{"compound": "Ba(IO3)2 (110)", "space_group": "C2/c", "method": "DFT (r2SCAN)", "remark": "about 0.7 eV more on a face of like energy", "electron affinity (semilocal DFT) [eV]": 2.27, "IE (semilocal DFT) [eV]": 6.48}
{"compound": "YIn(PO4)2", "space_group": "I-4m2", "system": "(100) surface", "method": "r2SCAN+rVV10", "electron affinity (semilocal DFT) [eV]": 3.94, "IE (semilocal DFT) [eV]": 8.14}
{"compound": "Zr3TiO8 (001)", "space_group": "I-42m", "method": "DFT (r2SCAN)", "remark": "about 0.5 eV less on a face of like energy", "electron affinity (semilocal DFT) [eV]": 4.00, "IE (semilocal DFT) [eV]": 7.95}
{"compound": "Ge3As2Te6 (0001)", "space_group": "R-3m", "method": "r2SCAN+rVV10", "electron affinity (semilocal DFT) [eV]": 4.29, "IE (semilocal DFT) [eV]": 4.37}
{"compound": "MgHgS2", "space_group": "P-4m2", "system": "(001) surface", "method": "r2SCAN+rVV10", "electron affinity (semilocal DFT) [eV]": 4.71, "IE (semilocal DFT) [eV]": 6.22}
{"compound": "BaHgO2", "space_group": "R-3m", "system": "(01-12) surface", "method": "r2SCAN+rVV10", "electron affinity (semilocal DFT) [eV]": 1.99, "IE (semilocal DFT) [eV]": 4.85}
{"compound": "Ra5V3O12F (0001)", "space_group": "P6_3/m", "method": "r2SCAN+rVV10", "remark": "the crystal distorts in a learned potential", "electron affinity (semilocal DFT) [eV]": 1.09, "IE (semilocal DFT) [eV]": 5.47}
{"compound": "tetragonal BaO2 (001)", "method": "r2SCAN+rVV10", "electron affinity (semilocal DFT) [eV]": 2.02, "IE (semilocal DFT) [eV]": 4.67}
{"compound": "Cd2GeS4 (101)", "space_group": "I-42m", "method": "r2SCAN+rVV10", "electron affinity (semilocal DFT) [eV]": 4.24, "IE (semilocal DFT) [eV]": 6.77}
{"compound": "CsHg2Br5 (001)", "space_group": "P2_1/m", "method": "r2SCAN+rVV10", "remark": "about 0.3 eV more on a face of like energy", "electron affinity (semilocal DFT) [eV]": 4.44, "IE (semilocal DFT) [eV]": 6.65}
{"compound": "Cu2Ga2Te3Se", "space_group": "C2", "system": "(11-1) surface", "method": "r2SCAN+rVV10", "electron affinity (semilocal DFT) [eV]": 3.98, "IE (semilocal DFT) [eV]": 4.83}
{"compound": "zircon-type ScAsO4 (100)", "method": "DFT (r2SCAN)", "electron affinity (semilocal DFT) [eV]": 3.68, "IE (semilocal DFT) [eV]": 8.39}
{"compound": "Pb3WO6 (011)", "space_group": "P2_1/c", "method": "r2SCAN+rVV10", "electron affinity (semilocal DFT) [eV]": 3.12, "IE (semilocal DFT) [eV]": 5.70}
{"compound": "Li2In2SiS6 (010)", "space_group": "Cc", "system": "atoms: as cut, against: water", "method": "r2SCAN+rVV10", "electron affinity (semilocal DFT) [eV]": 3.78}
{"compound": "MgSnO3", "space_group": "Cmcm", "system": "(001) surface", "method": "r2SCAN+rVV10", "remark": "from the mean of two faces 1.0 eV apart; about 0.5 eV more on a face of like energy; the crystal distorts in a learned potential", "electron affinity (semilocal DFT) [eV]": 5.06, "IE (semilocal DFT) [eV]": 7.90}
{"compound": "Tl2MoOF5 (100)", "space_group": "I4mm", "method": "r2SCAN+rVV10", "remark": "the crystal distorts in a learned potential", "electron affinity (semilocal DFT) [eV]": 3.86, "IE (semilocal DFT) [eV]": 5.37}
{"compound": "Li3Ni4SbO8 (10-1)", "space_group": "C2/m", "method": "r2SCAN+rVV10", "remark": "a learned potential puts a cut that couldn't be used 0.60 J/m² lower", "electron affinity (semilocal DFT) [eV]": 3.27, "IE (semilocal DFT) [eV]": 4.92}
{"compound": "Cd3BeS4 (102)", "space_group": "I-42m", "method": "r2SCAN+rVV10", "electron affinity (semilocal DFT) [eV]": 4.17, "IE (semilocal DFT) [eV]": 6.37}
{"compound": "PbSnTe2 (10-14)", "space_group": "R-3m", "method": "r2SCAN+rVV10", "remark": "about 0.5 eV less on a face of like energy", "electron affinity (semilocal DFT) [eV]": 3.86, "IE (semilocal DFT) [eV]": 4.40}
{"compound": "AlN", "space_group": "F-43m", "system": "(110) surface", "method": "r2SCAN+rVV10", "electron affinity (semilocal DFT) [eV]": 2.50, "IE (semilocal DFT) [eV]": 6.40, "experimental value": "AlN (P63mc): ionisation energy 9.5 eV (air-exposed epitaxial film, unchanged after sputter and anneal, synchrotron ARUPS); AlN (wurtzite, P63mc): electron affinity 1.9 eV (298 K)"}
{"compound": "NbV3O10 (001)", "space_group": "P-4m2", "method": "r2SCAN+rVV10", "electron affinity (semilocal DFT) [eV]": 6.19, "IE (semilocal DFT) [eV]": 7.70}
{"compound": "InAlN2 (100)", "space_group": "Pna2_1", "method": "DFT (r2SCAN)", "electron affinity (semilocal DFT) [eV]": 3.76, "IE (semilocal DFT) [eV]": 5.84}
{"compound": "K2Mo2O7 (001)", "space_group": "P-1", "method": "r2SCAN+rVV10", "remark": "about 0.9 eV more on a face of like energy", "electron affinity (semilocal DFT) [eV]": 2.95, "IE (semilocal DFT) [eV]": 6.67}
{"compound": "palmierite-type Sr3(PO4)2 (0001)", "method": "r2SCAN+rVV10", "electron affinity (semilocal DFT) [eV]": -1.86, "IE (semilocal DFT) [eV]": 4.62}
{"compound": "ZnAl2SiN4 (110)", "space_group": "I-42m", "method": "r2SCAN+rVV10", "electron affinity (semilocal DFT) [eV]": 2.64, "IE (semilocal DFT) [eV]": 6.43}
{"compound": "CoNb2O6 (110)", "space_group": "P4_2/mnm", "method": "r2SCAN+rVV10", "remark": "about 0.5 eV less on a face of like energy; the crystal distorts in a learned potential", "electron affinity (semilocal DFT) [eV]": 4.92, "IE (semilocal DFT) [eV]": 6.40}
{"compound": "rhombohedral perovskite BiAlO3 (11-20)", "method": "r2SCAN+rVV10", "remark": "a learned potential puts a cut that couldn't be used 0.36 J/m² lower", "electron affinity (semilocal DFT) [eV]": 3.00, "IE (semilocal DFT) [eV]": 6.43}
{"compound": "NbFeSb half-Heusler (110)", "method": "r2SCAN+rVV10", "electron affinity (semilocal DFT) [eV]": 3.61, "IE (semilocal DFT) [eV]": 4.35}
{"compound": "GaAsSe3 (010)", "space_group": "Cmc2_1", "method": "r2SCAN+rVV10", "electron affinity (semilocal DFT) [eV]": 4.38, "IE (semilocal DFT) [eV]": 5.54}
{"compound": "wurtzite LiBr (10-10)", "method": "r2SCAN+rVV10", "electron affinity (semilocal DFT) [eV]": 1.69, "IE (semilocal DFT) [eV]": 7.43}
{"compound": "BiCdS2Cl (101)", "space_group": "Pnma", "method": "DFT (r2SCAN)", "electron affinity (semilocal DFT) [eV]": 4.22, "IE (semilocal DFT) [eV]": 6.55}
{"compound": "In3AsTe3 (010)", "space_group": "Cm", "method": "r2SCAN+rVV10", "electron affinity (semilocal DFT) [eV]": 4.83, "IE (semilocal DFT) [eV]": 4.94}